Formula  System  Functional  Remark  Binding energy ΔEb at EF − EV(Si) = 0 (reference: H interstitial 8.5 Å into the Si, positive for a bound state) [eV]
near-interface Si vacancy with added H at Si3N4 on Si(001)  3.8 Å into the Si from interface 1  r2SCAN  one site in one model; the defect moves or rebonds away from this site; includes a wider rearrangement of the stack; the carrier is trapped on other atoms nearby; the passivant doesn't stay bonded at the defect; not checked against measurements  1.61